Simulation summary

crystal; symmetry; system; functional; energy of substitution [eV]
MgHf₅Ir₆; C2/m; Ru(Ir) (next to 6 Hf, 4 Ir and 2 Mg), 1 in every 12 substituted; GGA-PBEsol; 0.29
ScGaAlN₃; P6₃mc; O(N) (next to 3 Al and 1 Sc), 1 in every 18 substituted; r²SCAN; -0.87